Simulation summary

- hexagonal Ti3Co2Al3 (10-10) surface in #189, 5.8 Å film: DFT-PBEsol density of states within about 0.2 eV of the Fermi level 0.987 states/eV per atom
- orthorhombic CrCoP (001) surface in #62, 9.9 Å film: vdW-DF-C09 density of states within about 0.2 eV of the Fermi level 0.932 states/eV per atom, spin polarisation near the Fermi level 8.97 %, largest spin moment on one atom 2.776 μB
- orthorhombic Y2Ni3 in #64: DFT (r2SCAN) density of states within about 0.2 eV of the Fermi level 0.686 states/eV per atom
- tetragonal VMoFe2 (110) surface in #123, 3.9 Å film: BLYP+SOC (remark: doubtful) density of states within about 0.2 eV of the Fermi level 1.118 states/eV per atom, largest spin moment on one atom 1.064 μB, largest orbital moment on one atom, in size 0.034 μB